DFT results

Compound & Case & Method & Remark & Initial-state O 1s core-level binding energy shift relative to the O average in the defect-free film [eV] & Defect-induced initial-state shift in the O 1s binding energy of the same atom [eV] \\
\hline
amorphous mixed oxide of indium, gallium and zinc in the atomic proportions 3:1:1 & O atom (bonded to 2 In and 1 Ga; 2.96 Å from the defect) at an O vacancy (charge 0; the missing O was bonded to 3 In and 1 Zn; nearest metals In at 2.0 Å, In at 2.1 Å, Zn at 2.5 Å, In at 2.7 Å and Zn at 2.9 Å) & r2SCAN & not checked against measurements; a learned potential made the glass; it may ionize in a larger cell; with the core hole its sign may differ & -0.37 & -0.03 \\
amorphous In-Ga oxide (In:Ga = 3:1) & O atom (bonded to 4 In; 2.94 Å from the defect) (the higher in shift of 2 such) at an O vacancy holding two H (charge 0; as two H on metals; the missing O was bonded to 4 In; nearest metals In at 2.2 Å, In at 2.2 Å, In at 2.2 Å, In at 2.4 Å and In at 3.7 Å) & r2SCAN & not checked against measurements; a learned potential made the glass; with the core hole its sign may differ & 0.03 & 0.01 \\
amorphous oxide of In and Zn in the atomic ratio 1:2 & O atom (neighbours Zn at 2.05 Å (which has 4 O), In at 2.09 Å (4 O), In at 2.11 Å (5 O); 2.55 Å from the defect) at an O vacancy holding two H (charge 0; as two H on metals; the missing O was bonded to 2 In and 1 Zn; nearest metals Zn at 1.8 Å, In at 1.9 Å, In at 2.4 Å, In at 3.1 Å and Zn at 3.6 Å) & r2SCAN & not checked against measurements; a learned potential made the glass; with the core hole its sign may differ & 0.46 & 0.61 \\
amorphous Ga-Zn oxide (Ga:Zn = 1:5) & O atom (neighbours Ga at 1.85 Å (which has 4 O), Zn at 1.93 Å (4 O), Zn at 2.08 Å (4 O); 2.67 Å from the defect) at interstitial H (charge -1; as H on metal; nearest metals Zn at 1.6 Å, Zn at 1.7 Å, Zn at 2.8 Å, Zn at 3.1 Å and Zn at 3.2 Å) & r2SCAN & not checked against measurements; a learned potential made the glass; usually not the lowest form at this charge; includes a lasting rearrangement of the glass; without the cell's charged background, about 0.2 eV higher per unit of positive charge; with the core hole its sign may differ & -0.29 & -0.53 \\
amorphous oxide of Ga and Zn in the atomic ratio 5:1 & O atom (bonded to 2 Ga and 1 Zn; 3.65 Å from the defect) at interstitial H (charge -1; as a hydroxyl; nearest metals Ga at 2.4 Å, Ga at 2.6 Å, Zn at 2.7 Å, Ga at 3.0 Å and Ga at 3.2 Å) & r2SCAN & not checked against measurements; a learned potential made the glass; metals trap two of the electrons; includes a lasting rearrangement of the glass; without the cell's charged background, about 0.2 eV higher per unit of positive charge; with the core hole its sign may differ & 0.24 & 0.02 \\
amorphous mixed oxide of indium, gallium and zinc in the atomic proportions 3:2:1 & O atom (bonded to 1 In and 2 Ga; 2.65 Å from the defect) at an O vacancy holding one H (charge -1; as H on metal; the missing O was bonded to 2 In and 2 Ga; nearest metals Ga at 1.6 Å, Ga at 1.7 Å, In at 2.5 Å, In at 2.9 Å and In at 3.5 Å) & r2SCAN & not checked against measurements; a learned potential made the glass; metals trap two of the electrons, and in HSE06 such forms are almost never as stable as charge +1; includes a lasting rearrangement of the glass; without the cell's charged background, about 0.2 eV higher per unit of positive charge; with the core hole its sign may differ & -0.18 & -0.14 \\
amorphous In-Ga-Zn oxide (In:Ga:Zn = 4:1:1) & O atom (bonded to 3 In; to 3 In and 1 Zn without the defect; 2.70 Å from the defect) at interstitial H (charge -1; as H on metal; nearest metals Zn at 1.6 Å, In at 2.4 Å, Ga at 2.9 Å, In at 3.0 Å and In at 3.0 Å) & r2SCAN & not checked against measurements; a learned potential made the glass; usually not the lowest form at this charge; without the cell's charged background, about 0.2 eV higher per unit of positive charge; with the core hole its sign may differ & -0.53 & -0.36 \\
amorphous oxide of In and Ga in the atomic ratio 1:1 & O atom (bonded to 3 In and 1 Ga; 2.41 Å from the defect) at an O vacancy holding one H (charge +1; as H on metal; the missing O was bonded to 1 In and 2 Ga; nearest metals Ga at 1.9 Å, In at 2.2 Å, Ga at 2.4 Å, Ga at 2.9 Å and Ga at 3.5 Å) & r2SCAN & not checked against measurements; a learned potential made the glass; without the cell's charged background, about 0.2 eV higher per unit of positive charge; with the core hole its sign may differ & 0.78 & 0.60 \\
amorphous oxide of In and Zn in the atomic ratio 1:5 & O atom (bonded to 3 Zn; to 4 Zn without the defect; 3.76 Å from the defect) at an O vacancy holding one H (charge +1; as H on metal; the missing O was bonded to 1 In and 3 Zn; nearest metals In at 2.0 Å, Zn at 2.1 Å, Zn at 2.3 Å, Zn at 3.1 Å and Zn at 3.2 Å) & r2SCAN & not checked against measurements; a learned potential made the glass; without the cell's charged background, about 0.2 eV higher per unit of positive charge; with the core hole its sign may differ & -0.27 & -0.43 \\
amorphous oxide of In and Ga in the atomic ratio 1:2 & O atom (bonded to 1 In and 2 Ga; 2.86 Å from the defect) at interstitial H (charge -1; as a hydroxyl; nearest metals Ga at 2.4 Å, Ga at 2.5 Å, Ga at 2.8 Å, In at 2.9 Å and In at 3.2 Å) & r2SCAN & not checked against measurements; a learned potential made the glass; metals trap two of the electrons, and in HSE06 such forms are almost never as stable as charge +1; includes a lasting rearrangement of the glass; without the cell's charged background, about 0.2 eV higher per unit of positive charge; with the core hole its sign may differ & -0.18 & -0.02 \\
amorphous mixed oxide of indium, gallium and zinc in the atomic proportions 2:3:1 & O atom (bonded to 3 Ga; to 3 Ga and 1 Zn without the defect; 3.69 Å from the defect) at interstitial H (charge -1; as H on metal; nearest metals Ga at 1.9 Å, In at 1.9 Å, Ga at 3.0 Å, Ga at 3.2 Å and Ga at 3.3 Å) & r2SCAN & not checked against measurements; a learned potential made the glass; usually not the lowest form at this charge; without the cell's charged background, about 0.2 eV higher per unit of positive charge; with the core hole its sign may differ & 0.27 & -0.05 \\
amorphous InGaZnO$_4$ generated with a cooling rate of 270 K/ps & O atom (bonded to 3 In and 1 Ga; 3.01 Å from the defect) at an O vacancy with one H 3.6 Å away (charge -1; as H on metal; the missing O was bonded to 2 In and 1 Ga; the metals nearest to the vacant site are Zn at 1.5 Å, In at 1.9 Å, Zn at 2.1 Å, Zn at 2.6 Å and Ga at 3.0 Å) & r2SCAN & not checked against measurements; a learned potential made the glass; metals trap two of the electrons, and in HSE06 such forms are almost never as stable as charge +1; includes a lasting rearrangement of the glass; without the cell's charged background, about 0.2 eV higher per unit of positive charge; with the core hole its sign may differ & 0.63 & 0.12 \\
amorphous oxide of Ga and Zn in the atomic ratio 2:1 & O atom (bonded to 3 Ga; 3.71 Å from the defect) at interstitial H (charge -1; as a hydroxyl; nearest metals Ga at 2.4 Å, Zn at 2.5 Å, Zn at 2.7 Å, Ga at 3.2 Å and Ga at 3.2 Å) & r2SCAN & not checked against measurements; a learned potential made the glass; metals trap two of the electrons; without the cell's charged background, about 0.2 eV higher per unit of positive charge; with the core hole its sign may differ & 0.57 & -0.07 \\
amorphous In-Ga-Zn oxide (In:Ga:Zn = 1:3:2) & O atom (bonded to 1 In and 2 Ga; 2.62 Å from the defect) at interstitial H (charge -1; as H on metal; nearest metals Ga at 1.6 Å, Zn at 1.8 Å, Ga at 3.1 Å, In at 3.2 Å and Ga at 3.3 Å) & r2SCAN & not checked against measurements; a learned potential made the glass; usually not the lowest form at this charge; without the cell's charged background, about 0.2 eV higher per unit of positive charge; with the core hole its sign may differ & -0.25 & 0.00 \\
amorphous oxide of Ga and Zn in the atomic ratio 1:1 & O atom (neighbours Ga at 1.82 Å (which has 4 O), Zn at 1.89 Å (3 O), Ga at 1.89 Å (4 O); 2.89 Å from the defect) at an O vacancy (charge +2; the missing O was bonded to 2 Ga and 2 Zn; nearest metals Ga at 1.9 Å, Zn at 2.2 Å, Zn at 2.3 Å, Ga at 3.3 Å and Zn at 3.6 Å) & r2SCAN & not checked against measurements; a learned potential made the glass; includes a lasting rearrangement of the glass; without the cell's charged background, about 0.2 eV higher per unit of positive charge; with the core hole its sign may differ & 0.39 & 0.85 \\
amorphous mixed oxide of indium, gallium and zinc in the atomic proportions 1:4:1 & O atom (bonded to 1 In and 3 Ga; 3.68 Å from the defect) at interstitial H (charge +1; as a hydroxyl; nearest metals Ga at 2.4 Å, In at 2.8 Å, Ga at 2.8 Å, Ga at 3.0 Å and In at 3.1 Å) & r2SCAN & not checked against measurements; a learned potential made the glass; without the cell's charged background, about 0.2 eV higher per unit of positive charge; with the core hole its sign may differ & 0.11 & 0.14 \\